[LDA] In₇NP₆ in #119: volume per atom = 23.3 Å³/atom
[r2SCAN] MgZn₄O₅ in #139, +1.5% equibiaxial strain in (100): volume per atom = 9.9 Å³/atom
[r2SCAN+D3(BJ)] MgHe₂TiF₆ in #225: minimum optical phonon frequency ω_min at the Γ point (imaginary modes negative) = 67.34 1/cm, average high-frequency dielectric constant = 2.185, static refractive index n(0) averaged over directions = 1.478, refractive index difference ne − no = 0.000
[HSE06] Cu₂Ga₂STe₃ in #5, +2% equibiaxial strain in (001) (remark: without LO-TO splitting): ω_max(Γ) = 295 1/cm